| crystal | symmetry | system | functional | remark | result |
|---|---|---|---|---|---|
| TiRu5Al4(110) | P4/mmm | thickness t = 6.4 Å | PBEsol | - | electronic DOS in a window of about ±0.2 eV centered on the Fermi energy 1.091 states/eV per atom |
| WMo2O6(001) | P4_2/mnm | thickness t = 8.1 Å | r2SCAN | - | work function φ 3.26 eV |
| Ba2Rh3IrSn4 | P-4m2 | neutral rhodium vacancy (V_Rh) (4-fold site), relative to the pure elements, supercell of 30 atoms | rev-vdW-DF2 | doubtful: it includes the strain energy of another functional's geometry | formation energy 0.05 eV |
| Hf9TiN4 | P-1 | middle pair | r2SCAN | - | electronic DOS in a window of about ±0.4 eV centered on the Fermi energy 0.524 states/eV per atom; pair interaction energy (negative = attractive) -0.079 eV |
| Fe3Ga2Si4 | Cmcm | - | r2SCAN | - | electronic DOS in a window of about ±0.4 eV centered on the Fermi energy 0.304 states/eV per atom |
| SrRh2Sn2(100) | I4/mmm | thickness t = 6.6 Å | PBEsol+DMFT | - | largest screened d-shell local moment in the paramagnetic phase 0.058 μ_B; largest instantaneous d-electron local moment 1.148 μ_B; m*/m_band 1.074 |
| Mn3Fe4(110) | C2/m | thickness t = 7.6 Å | LDA | - | electronic DOS in a window of about ±0.2 eV centered on the Fermi energy 1.675 states/eV per atom; spin polarization near the Fermi level 18.71 %; largest single-site spin moment (m_max) 2.241 μ_B |
| Ti2IrRhNi2Al2 | P-4m2 | neutral aluminum vacancy (V_Al), relative to the pure elements, supercell of 32 atoms | MACE-MPA-0 (machine-learned potential) | - | formation energy 2.78 eV |
| In2Al3Sb5 | Cm | Ga substituting for In, 1 in 6 | HSE06 | - | theoretical widest gap in the density of states around E_F 1.261 eV; theoretical energy separation between the highest filled and lowest empty states 1.261 eV |
| LaZn2In | - | (001) film, about 8 Å thick (on the ordered crystal's own axes), with Al for the outermost In | BEEF-vdW | - | electronic DOS in a window of about ±0.2 eV centered on the Fermi energy 0.681 states/eV per atom |
| WSnS2Se2 | - | isolated sheet | LDA | - | electronic DOS in a window of about ±0.4 eV centered on the Fermi energy 0.388 states/eV per atom |
| A15 Ti3Ir | - | rhenium substitutional on titanium (Re_Ti), 1/24 substitution | HSE06 | - | electronic DOS in a window of about ±0.4 eV centered on the Fermi energy 0.781 states/eV per atom |
| Zr3Te | P4/mmm | - | PBEsol | - | electronic DOS in a window of about ±0.2 eV centered on the Fermi energy 0.824 states/eV per atom; mean magnitude of the group velocity on the Fermi surface 3.466 10⁵ m/s; Hill shear modulus 55.76 GPa; modulus of elasticity (Hill average) 143.0 GPa; C11 166.8 GPa; C12 103.4 GPa |
| Sn3Ge3Se4Te2 | Cm | As substituting for Te (next to 4 Ge and 2 Sn), 25% As | PBEsol | - | theoretical energy separation between the highest filled and lowest empty states 0.000 eV |
| NbWMo4 | Cmm2 | - | MVS | - | theoretical E_g 0.00 eV |
| TaNb4Ge3(100) | I4/mcm | thickness t = 10.1 Å | r²SCAN+D3(BJ) | - | electronic DOS in a window of about ±0.2 eV centered on the Fermi energy 0.767 states/eV per atom |
| HfZrSn2S8 | C2/m | - | mBJ | - | average electron effective mass 0.33 m_e |
| Ag7Cu3 | P4/mmm | - | TASK | - | theoretical E_g 0.00 eV |
| Sc2SeS | P63/mmc | (11-20) surface, 7.3 Å film | LDA | - | electronic DOS in a window of about ±0.4 eV centered on the Fermi energy 0.764 states/eV per atom |
| TiRh3In2 | Cmmm | - | TM | - | electronic DOS in a window of about ±0.4 eV centered on the Fermi energy 0.492 states/eV per atom |
| WAlO4 | Cmmm | boron substitutional on oxygen (B_O) (next to 1 Al and 2 W), x_B = 6.25% | LDA | - | electronic DOS in a window of about ±0.4 eV centered on the Fermi energy 0.142 states/eV per atom |
| Rb3HCl2 | - | (11-20) film, about 9 Å thick ({110} on the underlying cubic axes), with K for the outermost Rb | HSE06 | - | EA 0.88 eV |
| Y3SeS2 | P-3m1 | neutral yttrium vacancy (V_Y) (next to 6 S), periodic cell with 24 atoms | r2SCAN | - | average outward displacement of the defect's nearest neighbors 0.020 Å; largest displacement magnitude among host-lattice atoms 0.071 Å |
| BaCa3Ir | R-3m | - | optPBE-vdW | - | electronic DOS in a window of about ±0.4 eV centered on the Fermi energy 0.789 states/eV per atom |